When WP2 (Cmc21) is measured, the density is 9.17 g/cm³ (MoP2 type). r2SCAN meta-GGA gives orthorhombic tungsten diphosphide (Cmc2₁) a density of 9.20 g/cm³, a cohesive energy of 5.32 eV/atom and a states at Fermi level of 0.18 per eV per atom.

r2SCAN meta-GGA predicts that hexagonal IrSb (P6₃/mmc) has a theoretical band gap of 0.00 eV.

r2SCAN meta-GGA predicts that Cs2Be2O3 (P6/mmm) has a volume of 20.6 Å³/atom.

r2SCAN meta-GGA predicts that tetragonal AsCo₄GaMn₂ (P4/mmm) has a density of 8.82 g/cm³, an energy above competing phases of -7 meV/atom, a cohesive energy of 4.13 eV/atom and a states at Fermi level of 0.34 per eV per atom.

r2SCAN meta-GGA gives orthorhombic C₄FeGd₂Mn (Amm2) a volume of 12.8 Å³/atom.

r2SCAN meta-GGA predicts that NaZnAl (Imma) has a volume of 19.1 Å³/atom.

r2SCAN meta-GGA gives ZrZnAl2 (I4/mmm) a density of 5.23 g/cm³, an energy above competing phases of -17 meV/atom, a cohesive energy of 4.10 eV/atom and a states at Fermi level of 0.23 per eV per atom.

diffusion Monte Carlo on cohesion (with LDA's fixed nodes, against r2SCAN) predicts that trigonal CaO₆TeZr (P321) has a correction by diffusion Monte Carlo to the cohesive energy of -0.18 eV per atom.

r2SCAN meta-GGA predicts that orthorhombic PtSbSi (Pbca) has a density of 9.79 g/cm³, an energy above competing phases of -23 meV/atom and a cohesive energy of 4.82 eV/atom.

r2SCAN meta-GGA gives L12 Pt3Pb (Pm-3m) a density of 19.19 g/cm³, a cohesive energy of 5.08 eV/atom and a states at Fermi level of 0.291 per eV per atom.

DFT (PBE) gives trigonal BaLaRh (P3̄m1) a volume of 40.3 Å³/atom.

Experimentally, Al2Gd (Fd-3m) has a bulk modulus of 78 GPa. r2SCAN meta-GGA predicts that cubic Al₂Gd (Fd3̄m) has a bulk modulus of 82 GPa.

Experiment gives CdGeLi2Se4 (orthorhombic) a band gap of 2.5 eV. r2SCAN meta-GGA gives orthorhombic CdGeLi₂Se₄ (Pmn2₁) a theoretical band gap of 1.97 eV.

r2SCAN+D4 gives the (010) face of orthorhombic FNSi (Pca2₁) an ionization energy of 8.73 eV.

HSE06 hybrid DFT predicts that rhombohedral CuLuPbS₃ (R3m) has a theoretical least direct gap of 1.82 eV.

DFT (PBE) predicts that NbMnSb (F-43m) has a formation energy of -0.11 eV/atom.